DFT results

NH2 on the siloxane-terminated α-quartz SiO2(0001) surface, adsorbed without dissociation, 0.70/nm² by r2SCAN+rVV10 -> E_def,surf 0.01 eV, deformation energy of the adsorbate 0.00 eV, interaction energy between the deformed adsorbate and the deformed surface -0.18 eV, E_ads,nl (nonlocal dispersion part of the adsorption energy) -0.08 eV, ΔZPE_ads 0.04 eV, ω_max of the adsorbate (harmonic) 3452 1/cm
amorphous In-Ga-Zn-O (In:Ga:Zn = 5:1:3), Ga atom (bonded to 4 O; 2.46 Å from the defect) at interstitial H (charge -1; as a hydroxyl; nearest metals Zn at 2.4 Å, Ga at 2.5 Å, In at 2.6 Å, In at 2.7 Å and In at 2.8 Å) by HSE06 on r2SCAN geometries (remark: such values missed their lab check; a learned potential made the glass; metals trap two of the electrons, and in HSE06 such forms are almost never as stable as charge +1) -> ⁷¹Ga quadrupole coupling C_Q (eQV_zz/h) 22.1 MHz
a-Al2O3/bixbyite In2O3(001), O atom (bonded to 2 Al at 1.77 to 1.90 Å and 1 In at 2.11 Å; 1.6 Å from the defect's centre; 0.7 Å into the amorphous Al2O3 from the interface) at an O vacancy (charge +2; 1.2 Å into the amorphous Al2O3 from the interface) in a stack by r2SCAN ΔSCF on HSE06 geometries (remark: atoms' shifts narrowly missed their lab check; one small model of the interface; includes this model's interface dipole) -> core-level O 1s binding-energy shift (relative to the mean line inside the bixbyite In2O3 without the defect) 1.94 eV
Sn-doped polar orthorhombic (Pca2_1) ZrO2 with Sn on 3.12% of the cation sites and uncompensated vacancies on 3.12% of the O sites, stress-free, one SQS (Zr31SnO62), homogeneous switching, polar layers become spacers and spacers become polar by r2SCAN+rVV10 (remark: not checked against measurements) -> polarisation switching barrier 30.7 meV per formula unit, ΔE between final and initial polarization states, E_final − E_initial, with dopants kept on their original sites -0.1 meV per formula unit, ferroelectric polarization Ps along c, half of the total reversal 2P_s 51.5 μC/cm2
silicon (100) surface, 2×1 dimer reconstruction, with one hydrogen atom on each dimer atom, reaction Mo(MeCp)(CO)2(NO) → Mo(MeCp)(CO)(NO)* + CO (Mo(MeCp)(CO)2(NO) = dicarbonyl(methylcyclopentadienyl)(nitrosyl)molybdenum), 1.18 nm² supercell by optB88-vdW//r2SCAN+rVV10 (remark: r2SCAN+rVV10 missed its lab check on barriers) -> Ea from the adsorbed state 1.52 eV, ETS − E(separated reactants) 0.79 eV
clean (110) facet of Mo, reaction Si(nBu)(OH)3 → C4H11O3Si* + H* (by O-H scission; Si(nBu)(OH)3 = butyltrihydroxysilane), 1.12 nm² supercell by RPBE//r2SCAN+rVV10 (remark: not checked against measurements) -> E(adsorbed products) − E(separated reactants), with the surface annealed -1.35 eV
gaseous Ti(MeCp)I2, name: diiodo(methylcyclopentadienyl)titanium by ωB97M-V//ωB97X-D3(BJ) (remark: not checked against measurements) -> AEA 2.03 eV
wurtzite aluminum nitride (P6_3mc, #186), C on the Al site, charge +2, spin 1/2, about Cs symmetry, nucleus: Al with 4 N at 1.87 to 1.90 Å, 1.9 Å from the atom with the most spin by r2SCAN on HSE06 geometries -> ²⁷Al nuclear quadrupole coupling constant (NQCC) 5.08 MHz, Voronoi atomic spin population ρ 0.000 electrons